At the LDA level, Va_Pt^0 (site 1 of 4) in Pt2Cu in P3m1 (simulation box of 36 atoms) shows a density of states N(E) averaged over approximately EF ± 0.4 eV of 0.838 states/eV per atom.

According to PBEsol+SOC, Hf3Ge2 in P4/mbm has a density of states N(E) averaged over approximately EF ± 0.4 eV of 0.680 states/eV per atom.

According to r2SCAN, Al_Sn in Ti3Sn in Pm-3m (1-in-8 replacement) has a density of states N(E) averaged over approximately EF ± 0.4 eV of 1.326 states/eV per atom.

According to PBEsol, Sc2Rh4Ag2B in I4/mmm has a density of states N(E) averaged over approximately EF ± 0.4 eV of 0.412 states/eV per atom, a polycrystalline shear modulus in the Voigt-Reuss-Hill approximation of 69.29 GPa, a polycrystalline Young's modulus (Hill) of 184.1 GPa, an elastic stiffness coefficient c11 of 304.4 GPa, an elastic stiffness coefficient c12 of 86.39 GPa and an elastic stiffness coefficient c13 of 141.5 GPa.

According to OFR2, SrW4O12 in Im-3m has a density of states N(E) averaged over approximately EF ± 0.4 eV of 0.141 states/eV per atom.

According to HSE06, In_Sn in Y3SnC in Pm-3m (1-in-8 replacement) has a density of states N(E) averaged over approximately EF ± 0.4 eV of 0.368 states/eV per atom.

According to PBEsol, IrRh5Co8 in C2 has a density of states N(E) averaged over approximately EF ± 0.4 eV of 1.386 states/eV per atom, a spin polarisation in the vicinity of the Fermi level of -17.13 %, a largest on-site spin moment of 1.731 μB and a mixing enthalpy with respect to Imm2 Ir3Co4 and Imm2 Rh3Co4 of -3.015 meV per atom.

At the r2SCAN level, Ti17AlS18 in R3m shows a density of states N(E) averaged over approximately EF ± 0.4 eV of 0.327 states/eV per atom.

At the optB88-vdW level, IrCu2Al9 in P4/mmm shows a density of states N(E) averaged over approximately EF ± 0.4 eV of 0.322 states/eV per atom.

According to PBEsol, Rh3CoAl4 in P4/mmm has a density of states N(E) averaged over approximately EF ± 0.4 eV of 0.316 states/eV per atom, a spin polarisation in the vicinity of the Fermi level of 7.33 % and a largest on-site spin moment of 0.330 μB.

According to PBEsol, ordered Hf0.5Ti0.5N in P-3m1 has a density of states N(E) averaged over approximately EF ± 0.4 eV of 0.350 states/eV per atom.

At the vdW-DF3-opt1 level, B_O in anti-CdI2-type dititanium oxide (1-in-9 replacement) shows a density of states N(E) averaged over approximately EF ± 0.4 eV of 0.566 states/eV per atom.

According to r²SCAN+D4, Va_Sr^0 in BaSr2Ag6 in P6/mmm (simulation box of 27 atoms) has a density of states N(E) averaged over approximately EF ± 0.4 eV of 0.355 states/eV per atom.

According to OFR2, rhombohedral nickel carbide has a density of states N(E) averaged over approximately EF ± 0.4 eV of 0.620 states/eV per atom.

According to PBEsol, ordered WRu3Si1.5Ge0.5 in I4mm has a density of states N(E) averaged over approximately EF ± 0.4 eV of 0.444 states/eV per atom and a mixing enthalpy with respect to P4/mmm WRu3Si2 and P4/mmm WRu3Ge2 of 9.312 meV per atom.

At the rVV10 level, Bi_Sb (site 2 of 2) in AuSb4Te7 in P-3m1 (1-in-12 replacement) shows a density of states N(E) averaged over approximately EF ± 0.4 eV of 0.412 states/eV per atom.